| Formula | Space group | Case | Theory | Result |
|---|---|---|---|---|
| monoclinic barium lanthanum iridium oxide Ba3LaIr2O9 | C2/c, no. 15 | (001)-oriented surface, top layer half a plane of BaO, then O | r2SCAN meta-GGA | work function 3.65 eV |
| tetragonal HfGeTe | P4/nmm, no. 129 | v_Hf⁰, in the hafnium-rich limit | r2SCAN meta-GGA | unrelaxed formation energy 3.92 eV |